Calculated properties

* the reaction SiH2N(C(CH3)(NCH3))(CH3)* → Me-amd* + SiH2* on Cu(111), Me-amd: N,N'-dimethylacetamidinate: rev-vdW-DF2 N-Si distance in the transition state (breaking bond) 2.75 Å, magnitude of the transition state's imaginary frequency (rigid slab) 132 cm-1, net Bader charge on the adsorbate in the transition state -0.30 e, zero-point correction to the forward barrier -0.06 eV
* the reaction Si(CH3)2(N(C(CH3)(NCH3))(CH3))* → Me-amd* + Si(CH3)2* on Ir(111), Me-amd: N,N'-dimethylacetamidinate: rev-vdW-DF2 N-Si distance in the transition state (breaking bond) 2.43 Å, magnitude of the transition state's imaginary frequency (rigid slab) 48 cm-1, net Bader charge on the adsorbate in the transition state 0.62 e, zero-point correction to the forward barrier -0.04 eV
* reaction SiN(C(CH3)(NCH3))(CH3)* → Me-amd* + Si* on Ni-terminated δ-Ni2Si(100) (axes b < a < c), Me-amd: N,N'-dimethylacetamidinate: rev-vdW-DF2 N-Si distance in the transition state (breaking bond) 2.77 Å, magnitude of the transition state's imaginary frequency (rigid slab) 88 cm-1, net Bader charge on the adsorbate in the transition state 0.01 e, zero-point correction to the forward barrier -0.03 eV
* decomposition of surface-bound SiFN(CH3)2 to surface-bound N(CH3)2 and SiF on silicon-terminated tetragonal WSi2(112): rev-vdW-DF2 (remark: the surface itself rearranges) N-Si distance in the transition state (breaking bond) 2.49 Å, magnitude of the transition state's imaginary frequency (rigid slab) 63 cm-1, net Bader charge on the adsorbate in the transition state -0.71 e, zero-point correction to the forward barrier -0.05 eV
* SiF2N(CH3)2 dissociation into N(CH3)2 and SiF2 on the Si-terminated (011) surface of MnP-type RhSi (lattice axes b < a < c): rev-vdW-DF2 N-Si distance in the transition state (breaking bond) 2.78 Å, magnitude of the transition state's imaginary frequency (rigid slab) 97 cm-1, net Bader charge on the adsorbate in the transition state -0.30 e, zero-point correction to the forward barrier -0.05 eV
* reaction SiN* → N* + Si* on Ru/Si-terminated CsCl-type RuSi(110): rev-vdW-DF2 (remark: the saddle has no imaginary mode on a rigid slab) N-Si distance in the transition state (breaking bond) 2.80 Å, net Bader charge on the adsorbate in the transition state -1.31 e, zero-point correction to the forward barrier -0.04 eV
* the reaction SiCl2N(C(CH3)(NCH(CH3)2))(CH(CH3)2)* → iPr-amd* + SiCl2* on Si-terminated NiSi2(111), iPr-amd: N,N'-diisopropylacetamidinate: rev-vdW-DF2 N-Si distance in the transition state (breaking bond) 2.66 Å, magnitude of the transition state's imaginary frequency (rigid slab) 83 cm-1, net Bader charge on the adsorbate in the transition state -0.73 e, zero-point correction to the forward barrier -0.05 eV
* surface reaction SiFN(CH3)2_ads → N(CH3)2_ads + SiF_ads on C54 TiSi2(111), Si termination: rev-vdW-DF2 N-Si distance in the transition state (breaking bond) 2.14 Å, magnitude of the transition state's imaginary frequency (rigid slab) 51 cm-1, net Bader charge on the adsorbate in the transition state -0.75 e, zero-point correction to the forward barrier -0.03 eV